DFT results

MgScAlO4 (R3m)
functional: a learned potential, quasi-harmonic to first order, on a structure that the potential relaxed and DFT didn't
thermal expansion coefficient along the c axis at room temperature from a machine-learned potential: 4.2 ppm/°C
measured: MgScAlO4 (R-3m): linear thermal expansion coefficient = 12.2 10⁻⁶/K (along c)